Calculated properties

Formula, System, Functional, Remark, Result
Ge-centred dangling bond with Si₂Ge back-bonds near the SiO2/Si0.5Ge0.5(001) interface with Si0.5Ge0.5 at its own relaxed lattice constant, "0.9 Å into the Si0.5Ge0.5 from interface 1, total charge 0, reaction: Ge• + H2 → Ge-H + H", RPBE, "one path at one site in one model; the released atom ends up bonded, not free; the same calculation in HSE06 missed its lab check", "ΔE‡ (forward) 1.59 eV; Ea,rev 1.21 eV; reaction energy ΔEr (EFS − EIS) 0.38 eV"
an O vacancy near the interface of SiO2 on Si(001), "0.0 Å into the Si from interface 1, total charge 0, reaction: Si-Si + H2 → Si-H + H-Si", DFT (r2SCAN), one path at one site in one model; the reactants have a lower arrangement; not checked against measurements, ΔE‡ (forward) 1.40 eV
a Ga dangling bond (backed by two As and one O) near the interface of Al2O3 on Ga-terminated GaAs(001), "0.8 Å into the GaAs from interface 1, the upper cation-terminated (001) face of GaAs against Al2O3, total charge 0, reaction: Ga• + H2O → Ga-OH + H", LC-ωPBE, "one path at one site in one model; the released atom ends up bonded, not free; an end point may not be fully relaxed; more than one step, with one saddle converged; not checked against measurements", ΔE‡ (forward) 0.93 eV
a Si dangling bond (backed by three C) near the interface of SiO2 on the polar faces of 4H-SiC, "0.8 Å into the 4H-SiC from interface 1, the Si face, (0001), of 4H-SiC against SiO2, total charge 0, reaction: Si-H + HCl → Si-Cl + H2", RPBE, one path at one site in one model; not checked against measurements, "ΔE‡ (forward) 1.29 eV; Ea,rev 1.11 eV; reaction energy ΔEr (EFS − EIS) 0.19 eV"
regular O site near the interface between amorphous InGaZnO4 and amorphous Al2O3 on top of it, "1.4 Å into the amorphous Al2O3 from interface 2, total charge +1, reaction: among the atoms of O-H, a step that breaks In-O, In-O, In-O, Zn-O, O-Al, O-H, Al-O and Al-O and forms In-O, In-O, In-O, O-Al, O-Al and O-H", DFT (r2SCAN), one path at one site in one model; a more direct path may be much lower; may include a change elsewhere in the stack; an end point may not be fully relaxed; not checked against measurements, ΔE‡ (forward) 1.90 eV
a Si dangling bond (backed by three O) near the interface of SiO2 on Si0.75Ge0.25(110) strained to Si, "4.3 Å into the amorphous SiO2 from interface 2, total charge 0, reaction: Si• + HF → Si-F + H", HISS, one path at one site in one model; not checked against measurements, "ΔE‡ (forward) 0.88 eV; Ea,rev 1.94 eV; reaction energy ΔEr (EFS − EIS) -1.06 eV"
O vacancy near the interface of HfO2/SiO2 on Si(110), "0.3 Å into the amorphous SiO2 from interface 1, the upper (110) face of Si against SiO2, total charge 0, reaction: Si-Si + H2 → Si-H + H-Si", r2SCAN+rVV10, one path at one site in one model; not checked against measurements, "ΔE‡ (forward) 1.19 eV; Ea,rev 2.31 eV; reaction energy ΔEr (EFS − EIS) -1.12 eV"
an O vacancy near the interface of amorphous Al2O3 on amorphous InGa3Zn2O8, "4.9 Å into the amorphous InGa3Zn2O8 from interface 1, total charge +1, reaction: H in the O vacancy → the vacancy + H on a nearby anion", hybrid DFT (HSE06), one path at one site in one model; not checked against measurements, "ΔE‡ (forward) 0.74 eV; Ea,rev 0.68 eV; reaction energy ΔEr (EFS − EIS) 0.06 eV"
interfacial Si dangling bond with two Si and one Ge neighbours at HfO2/SiO2 on Si0.75Ge0.25(001) coherently strained to Si, "0.4 Å into the Si0.75Ge0.25 from interface 1, the upper (001) face of Si0.75Ge0.25 against SiO2, total charge 0, reaction: Si-H → H in one of that atom's back bonds", hybrid DFT (HSE06), one path at one site in one model; this method missed its lab check, "ΔE‡ (forward) 1.70 eV; Ea,rev 0.29 eV; reaction energy ΔEr (EFS − EIS) 1.41 eV"
Si4O5N2 on Si(001), "Si dangling bond (backed by three Si, a centre of the Pb family) near the interface, 0.9 Å into the Si from interface 1, total charge -1, reaction: Si-H + H in a bond of the channel → bare Si + H2", hybrid DFT (HSE06), one path at one site in one model; the bonds that change differ from those named; this method missed its lab check, "ΔE‡ (forward) 0.73 eV; Ea,rev 0.28 eV; reaction energy ΔEr (EFS − EIS) 0.45 eV"
near-interface Ge dangling bond with three Ge back-bonds at GeO2/Ge(001), "1.5 Å into the Ge from interface 2, total charge 0, reaction: Ge• + HF → Ge-F + H", r2SCAN+rVV10, "one path at one site in one model; the released atom ends up bonded, not free; more than one step, with one saddle converged; the reactants have a lower arrangement; not checked against measurements", ΔE‡ (forward) 1.16 eV
"As DB with one Al, one Ga and one In back bond near the Al2O3/As-terminated In0.5Ga0.5As(001) interface", "1.0 Å into the In0.5Ga0.5As from interface 2, the lower As-terminated (001) face of In0.5Ga0.5As against Al2O3, total charge 0, reaction: As-H → bare As + H in a nearby bond", HISS, "one path at one site in one model; the bonds that change differ from those named; an end point may not be fully relaxed; more than one step, with one saddle converged; not checked against measurements", ΔE‡ (forward) 1.43 eV
regular O site near the interface between amorphous InGaZnO4 and amorphous SiO2 on top of it, "1.5 Å into the amorphous SiO2 from interface 2, total charge +1, reaction: among the atoms of O-H, a step that breaks Ga-O, Zn-O, Zn-O and O-H and forms Ga-O and O-H", hybrid DFT (HSE06), "one path at one site in one model; a more direct path may be much lower; an end point may not be fully relaxed; more than one step, with one saddle converged; the path dips below its start; not checked against measurements", ΔE‡ (forward) 1.16 eV
a regular O atom near the interface of amorphous HfO2 on amorphous In3GaZn2O8, "0.7 Å into the amorphous In3GaZn2O8 from interface 2, total charge +1, reaction: O-H → H on another O, sought towards the channel's middle", hybrid DFT (HSE06), one path at one site in one model; not checked against measurements, ΔE‡ (forward) 0.26 eV
"N vacancy near the Si3N4/GaN interface, polar faces of GaN", "6.0 Å into the GaN from interface 2, the N face, (000-1), of GaN against Si3N4, total charge +2, reaction: H in the N vacancy → the vacancy + H on a nearby anion", DFT (r2SCAN), one path at one site in one model; not checked against measurements, ΔE‡ (forward) 2.19 eV
twofold-coordinated N with a dangling bond (bonded to two Si) near the Si3N4/Si(001) interface, "0.5 Å into the amorphous Si3N4 from interface 2, total charge 0, reaction: N• + H2 → N-H + H", DFT (r2SCAN), "one path at one site in one model; the released atom ends up bonded, not free; a carrier stays in the bands, so the reacting atoms have another charge; not checked against measurements", "ΔE‡ (forward) 0.25 eV; Ea,rev 1.67 eV; reaction energy ΔEr (EFS − EIS) -1.41 eV"
gallium dangling bond back-bonded to three nitrogen atoms near the interface of Si3N4 on polar Al0.25Ga0.75N faces, "0.6 Å into the Al0.25Ga0.75N from interface 1, the metal face, (0001), of Al0.25Ga0.75N against Si3N4, total charge 0, reaction: Ga-H + HF → Ga-F + H2", r2SCAN+rVV10, "one path at one site in one model; the bonds that change differ from those named; the start was held apart, and is no minimum; a doubtful saddle; no saddle lies above both ends; not checked against measurements", ΔE‡ (forward) 0.00 eV
near-interface oxygen vacancy in a-HfO2/a-InGaZn4O7, "2.9 Å into the amorphous InGaZn4O7 from interface 2, total charge 0, reaction: the O vacancy + H2 → 2 H on its cations", r2SCAN+rVV10, one path at one site in one model; the reactants have a lower arrangement; not checked against measurements, ΔE‡ (forward) 0.42 eV; reaction energy ΔEr (EFS − EIS) -0.98 eV
near-interface oxygen vacancy in a-HfO2/a-In2O3, "5.4 Å into the amorphous HfO2 from interface 1, total charge +1, reaction: H in the O vacancy → the vacancy + H on a nearby anion", DFT (r2SCAN), one path at one site in one model; not checked against measurements, ΔE‡ (forward) 2.39 eV
near-interface oxygen vacancy in a-Al2O3/a-InGaZn4O7, "1.0 Å into the amorphous InGaZn4O7 from interface 1, total charge +2, reaction: H in the O vacancy + H on a nearby anion → the vacancy + H2", DFT (r2SCAN), one path at one site in one model; not checked against measurements, "ΔE‡ (forward) 0.78 eV; Ea,rev 0.56 eV; reaction energy ΔEr (EFS − EIS) 0.21 eV"
near-interface oxygen vacancy in a-Al2O3/a-In3GaZn2O8, "2.6 Å into the amorphous In3GaZn2O8 from interface 1, total charge 0, reaction: the O vacancy + H2 → 2 H on its cations", hybrid DFT (HSE06), one path at one site in one model; the reactants have a lower arrangement; not checked against measurements, ΔE‡ (forward) 0.16 eV; reaction energy ΔEr (EFS − EIS) -0.83 eV
O vacancy near the interface of amorphous HfO2 on one-layer WSe2, "2.5 Å into the amorphous HfO2 from interface 1, total charge +1, reaction: H in the O vacancy → the vacancy + H on a nearby anion", HSE06+D3(BJ), one path at one site in one model; not checked against measurements, "ΔE‡ (forward) 2.23 eV; Ea,rev 0.22 eV; reaction energy ΔEr (EFS − EIS) 2.01 eV"
near-interface oxygen vacancy in a-HfO2/a-Al2O3, "5.5 Å into the amorphous HfO2 from interface 1, total charge +1, reaction: H in the O vacancy → the vacancy + H on a nearby anion", HISS, one path at one site in one model; not checked against measurements, "ΔE‡ (forward) 3.29 eV; Ea,rev 1.14 eV; reaction energy ΔEr (EFS − EIS) 2.15 eV"
an O vacancy near the interface of orthorhombic Hf0.5Zr0.5O2(100) on amorphous Al2O3, "0.0 Å into the amorphous Al2O3 from interface 1, total charge +1, reaction: H in the O vacancy → the vacancy + H on a nearby anion", hybrid DFT (HSE06), one path at one site in one model; not checked against measurements, ΔE‡ (forward) 2.68 eV